Calculated properties

At the r2SCAN level, N replacing Sb in zinc-blende gallium(III) antimonide (electrically neutral) shows a distance of the nitrogen atom from its nominal lattice position of 0.00 Å. According to r2SCAN, N replacing O in c-diindium trioxide (defect charge of -1) has a distance of the nitrogen atom from its nominal lattice position of 0.02 Å.